r2SCAN meta-GGA gives Sn$_{24}$O$_{47}$ [Amm2, #38] (treated as non-magnetic) a mean atomic volume of 12 Å3/atom.

r2SCAN meta-GGA predicts that Hf$_{3}$CN [R3m, #160] has a mean atomic volume of 14 Å3/atom.

r2SCAN meta-GGA gives ZnAl$_{10}$O$_{16}$ [R3m, #160] a mean atomic volume of 9 Å3/atom.

r2SCAN+U predicts that La$_{3}$Ni$_{2}$TaO$_{9}$ [P2$_{1}$/c, #14] has a mean atomic volume of 13 Å3/atom.